| formula | symmetry | case | functional | remark | result |
|---|---|---|---|---|---|
| FeLaSb2 | P4/nmm, tetragonal | - | r2SCAN+rVV10 | not the ground state; doubtful | DOS near EF (about ±0.2 eV) 0.662 states/eV per atom |
| SnFeMn2 | F-43m, cubic | - | DFT-PBEsol | doubtful | volume 13.0 Å^3/atom |
| CdAuNi2 | P4/mmm, tetragonal | +0.5% uniaxial strain parallel to [100] | DFT-PBEsol | without LO-TO splitting | top zone-centre optical mode 230 cm⁻¹ |
| NbHf2N | Cmmm, orthorhombic | - | DFT-r2SCAN | - | E_form -0.86 eV per atom |
| Pd2Ta | Cmcm, orthorhombic | (001) plane strained biaxially by +1.6%, remaining dimensions unchanged | WC | - | DOS near EF (about ±0.2 eV) 0.631 states/eV per atom |
| MnRu2Bi | Immm | - | PBEsol+DMFT | - | largest persistent d-electron local moment in the paramagnet 3.762 μ_B; highest instantaneous on-site magnetic moment of the d electrons 3.886 μ_B |
| ordered IrIn0.5Ga0.5 | P4/mmm, tetragonal | - | optB86b-vdW | doubtful | Fermi velocity averaged over the Fermi surface 7.769 10⁵ m/s |
| WMoOF8 | Cm, monoclinic | - | r2SCAN+rVV10 | - | magnetic moment per atom 0.18 μB/atom |